Computed values

When ordered LiTa₀.₅Nb₀.₅O₃ in R3 is calculated with MACE-MPA-0+D3(BJ) (machine-learned potential), the bulk modulus B0 is 119 GPa.

Experimentally, Si (Fd-3m) has a bulk modulus of 100 GPa (cubic). We ran r2SCAN on diamond cubic Si in Fd-3m and found that its bulk modulus B0 is 97 GPa.

We ran PBEsol on ordered Sn₀.₆₂₅Si₀.₃₇₅ in P4̄3m and found that its bulk modulus B0 is 55 GPa.

In experiments on Ge3N4 (γ, spinel, Fd-3m), the bulk modulus is 295 GPa (equation of state). When Ge₃N₄ in I4̄3d is calculated with PET-OMat-S+D3(BJ) (machine-learned potential), the bulk modulus B0 is 187 GPa.

We ran PET-OMat-S (machine-learned potential) on Ti₂TaNiPd₂Ge₃ in Amm2 and found that its bulk modulus B0 is 159 GPa.

We ran SevenNet-0 (machine-learned potential) on Al₃InBP₅ in Cm and found that its bulk modulus B0 is 89 GPa.

When W₃GeSi₅ in Fmm2 is calculated with SevenNet-l3i5 (machine-learned potential), the bulk modulus B0 is 222 GPa.

When ordered Na₀.₇₅Li₀.₂₅AlO₂ in C2 is calculated with PBEsol, the bulk modulus B0 is 81 GPa.